First-principles data

InGa4AlSb6 (P3m1, #156), -4.5% uniaxial strain along [11-20], other dimensions held by PBEsol -> min. optical phonon freq. at Γ (imag. as negative) 24.30 cm-1